Mo(CH2CHCHCH2)3 (g) + 3 CH3CH2OH (g) = Mo (s) + 3 CH3CHO (g) + 6 C2H4 (g) by ωB97M-V with measured sublimation enthalpies (remark: this method missed its lab check) → change in enthalpy on reaction, ΔH, at 298 K 1.21 eV
reaction Ru(C6H6)(tmm)(g) + 4 (CH3)2NNH2(g) → Ru(s) + C6H6(g) + 4 CH3NCH2(g) + 4 HCN(g) + 7 H2(g), tmm: trimethylenemethane by ωB97M(2) with measured sublimation enthalpies (remark: the same calculation in ωB97M-V missed its lab check) → change in enthalpy on reaction, ΔH, at 298 K 4.07 eV